1. Zr₅N₅O₂ in C2/m, neutral nitrogen self-interstitial, 36-atom cell: optPBE-vdW electronic DOS in a window of about ±0.4 eV centered on the Fermi energy 0.096 states/eV per atom
2. Mo7RuN8 in P3m1: HSE electronic DOS in a window of about ±0.4 eV centered on the Fermi energy 0.268 states/eV per atom
3. Zr₄Ti₃N₇ in P1̄, iron on the titanium site (site 2 of 2), 1 in 6: BEEF-vdW electronic DOS in a window of about ±0.4 eV centered on the Fermi energy 0.472 states/eV per atom, spin polarisation of the electronic states near the Fermi level 3.07 %, net spin magnetisation per cell 0.298 Bohr magnetons, largest single-site spin moment (m_max) 0.257 Bohr magnetons
4. ScTi2Pt9 in P4/mmm: LAK electronic DOS in a window of about ±0.4 eV centered on the Fermi energy 0.373 states/eV per atom
5. Cu₃SbS₄ in Pmn2₁, germanium on the sulfur site (site 3 of 3), 1 in 16: r²SCAN electronic DOS in a window of about ±0.4 eV centered on the Fermi energy 0.346 states/eV per atom
6. Nb₃MoN₄ in P6̄m2, carbon on the nitrogen site (next to 6 Nb), 25% C: LDA electronic DOS in a window of about ±0.4 eV centered on the Fermi energy 0.322 states/eV per atom
7. CaPt₃Al₂ in P6/mmm: r²SCAN (remark: doubtful) electronic DOS in a window of about ±0.4 eV centered on the Fermi energy 0.249 states/eV per atom
8. TiNbRu₆ in P4/mmm, neutral vacancy on the ruthenium sublattice (next to 4 Nb and 8 Ru), 32-atom cell: HSE electronic DOS in a window of about ±0.4 eV centered on the Fermi energy 0.909 states/eV per atom
9. Ca2Ru2O7 in Imma, neutral Ca interstitial, 44-atom cell: r²SCAN (remark: doubtful) electronic DOS in a window of about ±0.4 eV centered on the Fermi energy 0.188 states/eV per atom, spin polarisation of the electronic states near the Fermi level -42.87 %, net spin magnetisation per cell 12.38 Bohr magnetons, largest single-site spin moment (m_max) 1.698 Bohr magnetons
10. Hf₂Ti₂CN₃ in R3m, neutral hafnium-on-titanium antisite (next to 6 N), 32-atom cell: GGA-PBEsol electronic DOS in a window of about ±0.4 eV centered on the Fermi energy 0.314 states/eV per atom
11. Rb2LaOsO6 in Fm-3m, Sc substituting for La, 1 in 4: r²SCAN electronic DOS in a window of about ±0.4 eV centered on the Fermi energy 0.477 states/eV per atom
12. La₅Cu₂Bi in I4/mcm, antimony on the bismuth site, 1 in 4: HSE electronic DOS in a window of about ±0.4 eV centered on the Fermi energy 0.890 states/eV per atom
13. Au₂CuSn₄ in C2/m, neutral vacancy on the tin sublattice (5-fold site), 28-atom cell: GGA-PBEsol electronic DOS in a window of about ±0.4 eV centered on the Fermi energy 0.398 states/eV per atom
14. Hf₃Nb₂Mo₃C₄ in P3m1, tantalum on the niobium site (next to 3 Hf, 3 Mo and 6 Nb), 16.7% Ta: HSE electronic DOS in a window of about ±0.4 eV centered on the Fermi energy 0.521 states/eV per atom
15. phi-Mn₃Al₁₀, arsenic on the aluminum site (12-fold site), 1 in 20: GGA-PBEsol electronic DOS in a window of about ±0.4 eV centered on the Fermi energy 0.596 states/eV per atom, net spin magnetisation per cell 0.000 Bohr magnetons, largest single-site spin moment (m_max) 0.000 Bohr magnetons
16. NiSe in P-3m1: r2SCAN+rVV10 electronic DOS in a window of about ±0.4 eV centered on the Fermi energy 0.824 states/eV per atom
17. Ca2ScRh7P3 in I-4m2, neutral P vacancy (5-fold site), 26-atom cell: HSE electronic DOS in a window of about ±0.4 eV centered on the Fermi energy 0.444 states/eV per atom
18. MgAgZn₂Se₄ in I4̄2m: r²SCAN electronic DOS in a window of about ±0.4 eV centered on the Fermi energy 0.506 states/eV per atom
19. Ba₂IrCu in R3m, neutral copper-on-iridium antisite, 28-atom cell: HSE electronic DOS in a window of about ±0.4 eV centered on the Fermi energy 0.481 states/eV per atom
20. Zr₄N₃ in C2/m: SOGGA11 electronic DOS in a window of about ±0.4 eV centered on the Fermi energy 0.385 states/eV per atom
21. Y₅Ir₃ in P6₃/mcm: HSE electronic DOS in a window of about ±0.4 eV centered on the Fermi energy 0.577 states/eV per atom
22. RuRh₂Al₃ in P4/mmm, neutral rhodium-on-ruthenium antisite, 24-atom cell: TPSS electronic DOS in a window of about ±0.4 eV centered on the Fermi energy 0.233 states/eV per atom
23. metallic silver (Ag), substitutional platinum dopant, 12.5% Pt: GGA-PBEsol electronic DOS in a window of about ±0.4 eV centered on the Fermi energy 0.260 states/eV per atom
24. AgCu₂I₄ in I4̄, tellurium on the iodine site, 1 in 20: r²SCAN electronic DOS in a window of about ±0.4 eV centered on the Fermi energy 0.749 states/eV per atom
25. Ca₂TiIr₃ in P6₃/mmc, manganese on the titanium site, 1 in 6: r²SCAN electronic DOS in a window of about ±0.4 eV centered on the Fermi energy 0.650 states/eV per atom, spin polarisation of the electronic states near the Fermi level -2.40 %, net spin magnetisation per cell 3.665 Bohr magnetons, largest single-site spin moment (m_max) 3.748 Bohr magnetons
26. Y4O in Pm-3m, Hf substituting for Y (12-fold site), 1 in 32: HSE electronic DOS in a window of about ±0.4 eV centered on the Fermi energy 1.042 states/eV per atom
27. BaCaMg in I4mm, copper on the magnesium site, 1 in 9: r2SCAN+SOC electronic DOS in a window of about ±0.4 eV centered on the Fermi energy 1.016 states/eV per atom
28. anti-rutile dititanium nitride, cerium on the titanium site, 12.5% Ce: TM electronic DOS in a window of about ±0.4 eV centered on the Fermi energy 0.821 states/eV per atom
29. La₄AgAl in P4/mmm, neutral silver-on-lanthanum antisite (next to 4 Ag, 1 Al and 9 La), 24-atom cell: BEEF-vdW electronic DOS in a window of about ±0.4 eV centered on the Fermi energy 1.162 states/eV per atom
30. Ti₃MoCo₂SiGe₂ in Pm: r2SCAN+rVV10 electronic DOS in a window of about ±0.4 eV centered on the Fermi energy 0.552 states/eV per atom
31. LaPd₄B in P6/mmm: GGA-PBEsol electronic DOS in a window of about ±0.4 eV centered on the Fermi energy 0.366 states/eV per atom
32. Nb₄Co₅Ni₃ in Pm: GGA-PBEsol electronic DOS in a window of about ±0.4 eV centered on the Fermi energy 1.422 states/eV per atom, formation energy referenced to the P63/mmc phases of NbCo₂ and NbNi₂ 6.369 meV atom⁻¹